Simulation summary

According to HISS+SOC, CsKSiH6 (F-43m) has a theoretical minimum direct band gap of 4.034 eV.
According to hybrid DFT (HSE06), the point defect v_Ga[0] (site 3 of 4) in ordered Ga0.7Al0.3 (P-1) (30-atom cell) (remark: doubtful) has a density of electronic states g(E) within roughly 0.4 eV on either side of the Fermi level of 0.307 states/eV per atom.
According to DFT (r2SCAN), intermetallic MnFe2Pt2Ni5 (P4/mmm) has a density of electronic states g(E) within roughly 0.4 eV on either side of the Fermi level of 0.912 states/eV per atom, a spin polarisation in the vicinity of the Fermi level of -50.45 % and a maximum site-projected spin moment of 3.640 μ_B.
At the DFT (r2SCAN) level, the point defect Zn_Al in calcium aluminum silicide (Ca3Al2Si2) (C2/m) (1 in 10) shows a density of electronic states g(E) within roughly 0.4 eV on either side of the Fermi level of 0.271 states/eV per atom.